At the r²SCAN molecular dynamics level, the recoil ejection of Ti from the surface of bare TiO$_{2}$(110) (rutile) (Ti sitting 1.44 Å below the top atom, 5-fold coordinated to substrate O, one run after a 27.24 eV kick straight out along the normal, lateral cell area 1.15 nm², 0 K) shows a maximum attractive force on the departing Ti atom of 10.57 eV/Å, a vertical distance risen by Ti at the point of strongest force of 1.79 Å, an outgoing angle θ$_{out}$ measured from the normal as the Ti gets clear of the surface of 0 °, an in-plane E$_{k}$ of the Ti recoil as it escapes the surface of 0.00 eV, a kinetic energy of the substrate when Ti clears the surface of 3.14 eV and a largest slab-atom displacement at the moment the ejected Ti comes clear of 1.36 Å.